Calculated properties

clean W(110), reaction HfCp(NMe2)3 → C11H22HfN3* + H* (by C-H scission; HfCp(NMe2)3 = (cyclopentadienyl)tris(dimethylamido)hafnium), 1.13 nm² cell | RPBE//r2SCAN+rVV10 (remark: not checked against measurements) | ΔE_rxn (separated reactants → adsorbed products) -0.25 eV
loss of one H atom from adsorbed CHCCHCHCC to the Mo(110) surface, leaving CCCHCHCC* and H* | rev-vdW-DF2 (remark: not checked against measurements) | reaction energy E_rxn, non-interacting separate adsorbates 0.05 eV